DFT results

Task: estimate the r²SCAN + spin-orbit coupling result for MoMn2Co in Fm-3m.
Answer: spin magnetization μ₀M 1.20 T

Q: What does r²SCAN + spin-orbit coupling give for rhombohedral F6WZn in No. 148 (remark: may be wrong, to judge by measurements)?
A: The spin magnetization μ₀M is 0.22 T.

Q: What does r²SCAN + spin-orbit coupling give for tetragonal Al2CoMn in No. 123?
A: The spin magnetization μ₀M is 0.60 T.

Q: What does r²SCAN + spin-orbit coupling give for cubic AuMnZn2 in No. 216?
A: The spin magnetization μ₀M is 0.76 T.

Task: estimate the r²SCAN + spin-orbit coupling result for hexagonal MnSi2Zr6 in No. 189.
Answer: spin magnetization μ₀M 0.14 T

Q: What does r²SCAN + spin-orbit coupling give for YFe2Si2B in P4/mmm?
A: The spin magnetization μ₀M is 0.48 T.

Task: estimate the r²SCAN + spin-orbit coupling result for CoNi5 in P4/mmm.
Answer: spin magnetization μ₀M 1.05 T

Task: estimate the r²SCAN + spin-orbit coupling result for Mn2Ge in I4/mmm.
Answer: spin magnetization μ₀M 0.72 T

Q: What does r²SCAN + spin-orbit coupling give for tetragonal AlCo4Fe3 in No. 123?
A: The spin magnetization μ₀M is 1.90 T.

Q: What does r²SCAN + spin-orbit coupling give for VCrFeSi in F-43m?
A: The spin magnetization μ₀M is 0.26 T.

Task: estimate the r²SCAN + spin-orbit coupling result for cubic Co6CuY12 in No. 204.
Answer: spin magnetization μ₀M 0.07 T

Task: estimate the r²SCAN + spin-orbit coupling result for tetragonal AlCo2Fe in No. 123.
Answer: spin magnetization μ₀M 1.28 T
Measurements on AlCo2Fe (Fm-3m) find a saturation magnetisation of 1.23 T (bulk).

Q: What does r²SCAN + spin-orbit coupling give for NbFe4Ni in F-43m?
A: The spin magnetization μ₀M is 1.40 T.

Task: estimate the r²SCAN + spin-orbit coupling result for cubic Co7In14Zr9 in No. 225.
Answer: spin magnetization μ₀M 0.06 T

Q: What does r²SCAN + spin-orbit coupling give for trigonal Co2Fe3Ti4 in No. 164?
A: The spin magnetization μ₀M is 0.52 T.

Task: estimate the r²SCAN + spin-orbit coupling result for tetragonal B2Co5Fe2Si in No. 127.
Answer: spin magnetization μ₀M 1.31 T

Task: estimate the r²SCAN + spin-orbit coupling result for monoclinic Co2Y4Zn3 in No. 10.
Answer: spin magnetization μ₀M 0.09 T

Task: estimate the r²SCAN + spin-orbit coupling result for tetragonal Mn2NbNi9 in No. 123.
Answer: spin magnetization μ₀M 0.95 T

Q: What does r²SCAN + spin-orbit coupling give for cubic Fe3Zn in No. 221?
A: The spin magnetization μ₀M is 1.88 T.

Task: estimate the r²SCAN + spin-orbit coupling result for VFeZn2 in I4/mmm.
Answer: spin magnetization μ₀M 0.21 T

Task: estimate the r²SCAN + spin-orbit coupling result for cubic AgCoCr4Se8 in No. 216.
Answer: spin magnetization μ₀M 0.34 T

Task: estimate the r²SCAN + spin-orbit coupling result for orthorhombic Co2YZn10 in No. 69.
Answer: spin magnetization μ₀M 0.19 T

Q: What does r²SCAN + spin-orbit coupling give for TiTaFe2 in Fm-3m?
A: The spin magnetization μ₀M is 0.22 T.

Task: estimate the r²SCAN + spin-orbit coupling result for Ni3PtN in Pm-3m.
Answer: spin magnetization μ₀M 0.34 T

Q: What does r²SCAN + spin-orbit coupling give for rhombohedral Ag3Mn3S8Ti in No. 166?
A: The spin magnetization μ₀M is 0.51 T.

Q: What does r²SCAN + spin-orbit coupling give for cubic CCo6Mo6 in No. 227?
A: The spin magnetization μ₀M is 0.69 T.

Task: estimate the r²SCAN + spin-orbit coupling result for τ-B6Ni21Sn2.
Answer: spin magnetization μ₀M 0.06 T

Q: What does r²SCAN + spin-orbit coupling give for Mn2FeSnN in P4/mmm?
A: The spin magnetization μ₀M is 0.47 T.

Task: estimate the r²SCAN + spin-orbit coupling result for rhombohedral FeNi3 in No. 166.
Answer: spin magnetization μ₀M 1.35 T
Experimentally, FeNi3 (Pm-3m) has a saturation magnetisation of 1.21 T (aged for maximum atomic ordering, approximate value).

Task: estimate the r²SCAN + spin-orbit coupling result for orthorhombic vanadium tetrafluoride in No. 65.
Answer: spin magnetization μ₀M 0.19 T

Q: What does r²SCAN + spin-orbit coupling give for tetragonal Fe2NiTi in No. 123?
A: The spin magnetization μ₀M is 0.91 T.

Q: What does r²SCAN + spin-orbit coupling give for cubic MnMoRhSi in No. 216?
A: The spin magnetization μ₀M is 0.46 T.